Simulation summary

DFT (r2SCAN) predicts that a (11-20)-oriented surface of ordered Hf2IrPdSnSb0.5As0.5 (R3m, rhombohedral) has a WF of 4.19 eV.
r2SCAN+rVV10 predicts that a (221)-oriented surface of Hf6AgHg (Pm-3, cubic) has a WF of 3.75 eV.
DFT (r2SCAN) gives a (20-21)-oriented surface of SrCu2Al3 (P6/mmm, hexagonal) a WF of 3.57 eV.
DFT (r2SCAN) gives the (331) surface of Fe2TiAl (Fm-3m) a WF of 4.12 eV.
DFT (r2SCAN) predicts that a (0001)-oriented surface of NiPt2 (P-3m1, trigonal) has a WF of 5.22 eV.
DFT (r2SCAN) gives the (110) surface of TiTaMo4 (P4/mmm) a WF of 4.55 eV.
DFT (r2SCAN) gives a (310)-oriented surface of Fe7Ga3 (C2/m, monoclinic) a WF of 4.46 eV.
DFT (r2SCAN) gives a (001)-oriented surface of Cr8MnNi3 (C2/m, monoclinic) a WF of 4.20 eV.
r2SCAN+rVV10 predicts that a (100)-oriented surface of Sm3Ru2In (Cmcm, orthorhombic) has a WF of 3.32 eV.
DFT (r2SCAN) gives a (011)-oriented surface of WP3 (Pnma, orthorhombic) a WF of 5.03 eV.
DFT (r2SCAN) gives a (112)-oriented surface of W4Ni2Rh3Ir7 (P-4m2, tetragonal) (NM calculation) a WF of 4.79 eV.
DFT (r2SCAN) gives a (114)-oriented surface of Ru2TiSb (I4/mmm, tetragonal) a WF of 4.14 eV.